crystal & space group & method & ΔEf [eV atom⁻¹] \\
\hline
orthorhombic Rb2PtAs2 & Cmcm & DFT (r2SCAN) & -0.62 \\
Er3Pt2 & I4/mcm & DFT (r2SCAN) & -1.21 \\
monoclinic Ca4Cu3Si3 & P21/m & DFT (r2SCAN) & -0.42 \\
orthorhombic UNpO6 & Fmmm & DFT (r2SCAN) & -3.10 \\